Computed values

| crystal | system | method | remark | result |
|---|---|---|---|---|
| the reaction O3* → O2* + O* on Ru(0001) precovered with 9.8 O per nm² | 1.02 nm² cell | rev-vdW-DF2 | this method missed its lab check on clean surfaces' barriers; no saddle was found on the path | E_max(proposed path) − E(separately adsorbed products) 2.14 eV; energy of the highest point on the proposed path relative to the gas-phase reactant -2.65 eV |
| Si2H6* dissociation to SiH3SiH2* + H* on N(CH3)2/Mo(110) with 2.7 N(CH3)2 species/nm² | simulation cell of 1.12 nm² in the surface plane | RPBE//rev-vdW-DF2 | the layer rearranges into a higher form than its reference, and a lower one may exist; an adsorbate has partly split; an adsorbed state may be short-lived; no saddle was found on the path; a reactant or product has no intact minimum; further bonds break past the saddle | E_max(proposed path) − E(separately adsorbed products) 2.51 eV |
| reaction CuCl* → Cu* + Cl* on Al-terminated θ-CuAl2(001) precovered with 21.9 Cu per nm² | simulation cell of 1.46 nm² in the surface plane | optB88-vdW//rev-vdW-DF2 | the same calculation in rev-vdW-DF2 missed its lab check on clean surfaces' barriers; the surface itself rearranges; the layer rearranges into a lower form than its reference; the layer has a lower arrangement that the search missed; the layer is metastable; no saddle was found on the path; a reactant or product has no intact minimum | E_max(proposed path) − E(separately adsorbed products) 0.01 eV |
| Si2H6* → SiH3SiH2* + H* on Si-terminated C54-TiSi2(111) with preadsorbed CH3CH(CH3)O at 4.4 nm⁻² | simulation cell of 1.36 nm² in the surface plane | RPBE//rev-vdW-DF2 | the surface itself rearranges; the layer rearranges into a higher form than its reference, and a lower one may exist; an adsorbed state may be short-lived; the layer has a lower arrangement that the search missed; counts from the reactant's rearranged layer; the top may be too high, as its layer is in a higher form than the reactant's; the search may have missed a lower arrangement of the layer; the barrier may be far too high, as the top wasn't joined to the reactant; no saddle, as the path falls straight to the products; further bonds break past the saddle | E_max(proposed path) − E(separately adsorbed products) 0.22 eV |
| bond cleavage in O3* to yield O2* and O* on Rh(111) with an acetylacetonate adlayer of 1.9 ligands nm⁻² | 1.57 nm² cell, acac: acetylacetonate | optB88-vdW//rev-vdW-DF2 | the same calculation in rev-vdW-DF2 missed its lab check on clean surfaces' barriers; the layer rearranges into a higher form than its reference, and a lower one may exist; no saddle, as the path falls straight to the products; a reactant or product has no intact minimum | E_max(proposed path) − E(separately adsorbed products) 2.35 eV; energy of the highest point on the proposed path relative to the gas-phase reactant -3.06 eV |